LDA on r2SCAN+rVV10 geometries predicts that a 180° wall with an (010) wall plane in the polar o-phase (Pca2_1) of Hf₀.₅Zr₀.₅O₂ (with the tetragonal pattern kept and the polar layers in register, cations ordered in planes that alternate along c, at +2% biaxial strain across the polar axis) (remark: not checked against measurements; may be far too low, as this method favours a form midway through the step) has a barrier for the whole wall to move one step (with oxygen staying in its cation tetrahedron) of 79.0 mJ/m².